Simulation summary

Task: estimate the DD-PBE0 on HSE06 geometries result for Sc on Mg's site next to Ti on Mg's site in MgO (Fm-3m) (charge +1, spin 1, about C2v symmetry, nucleus: Sc with 6 O at 2.10 to 2.13 Å, part of the defect, 2.88 Å from the atom with the most spin) (remark: transition-metal guests' couplings missed their lab check).
Answer: a<sub>iso</sub>(⁴⁵Sc) -8.41 MHz and anisotropic hyperfine constant b of ⁴⁵Sc (A∥ = a + 2b) -2.32 MHz

Q: What does PBEsol on HSE06 geometries give for the scandium-fluorine pair (ScHf–FO) in hafnium dioxide (HfO<sub>2</sub>) (Pca2<sub>1</sub>, orthorhombic) (charge -1, spin 1/2, on the O site with 3 Hf at a mean 2.10 Å, about C1 symmetry, nucleus: Sc with 6 O at 2.11 to 2.36 Å and 1 F at 2.14 Å, part of the defect, 3.89 Å from the atom with the most spin) (remark: transition-metal guests' couplings missed their lab check; this charge is never the stable one; the electron may be partly the host's own)?
A: The a<sub>iso</sub>(⁴⁵Sc) is -2.36 MHz and the anisotropic hyperfine constant b of ⁴⁵Sc (A∥ = a + 2b) is -0.97 MHz.

Q: What does DD-PBE0 on HSE06 geometries give for the titanium-scandium pair (TiZr–ScZr) in monoclinic zirconium oxide (P2<sub>1</sub>/c, monoclinic) (charge 0, spin 1/2, about C1 symmetry, nucleus: Sc with 7 O at 2.12 to 2.34 Å, part of the defect, 2.19 Å from the atom with the most spin) (remark: transition-metal guests' couplings missed their lab check; a lower, rearranged state exists)?
A: The a<sub>iso</sub>(⁴⁵Sc) is -11.8 MHz and the anisotropic hyperfine constant b of ⁴⁵Sc (A∥ = a + 2b) is 0.61 MHz.

Q: What does HSE06 give for the scandium-scandium pair (ScHf–ScHf) in HZO (HfZrO<sub>4</sub>) (Pc, monoclinic) (polar orthorhombic phase, Hf and Zr in alternate (001) planes, charge -1, spin 1/2, about C1 symmetry, nucleus: Sc with 7 O at 2.11 to 2.31 Å, part of the defect, 2.15 Å from the atom with the most spin) (remark: transition-metal guests' couplings missed their lab check; this charge is never the stable one)?
A: The a<sub>iso</sub>(⁴⁵Sc) is -16.1 MHz and the anisotropic hyperfine constant b of ⁴⁵Sc (A∥ = a + 2b) is -0.30 MHz.